Simulation summary

NaRbCsP in P6_3mc, hexagonal was studied in rSCAN, where its enthalpy of mixing ΔH_mix from the P63/mmc end members Rb2NaP and Cs2NaP equals 7.394 meV per atom.
Within LDA (VWN), Na2RbCs3P2 in P3m1, trigonal (remark: doubtful: it includes the strain energy of another functional's geometry) is found to have an enthalpy of mixing ΔH_mix from the P63/mmc end members Rb2NaP and Cs2NaP of 3.265 meV per atom.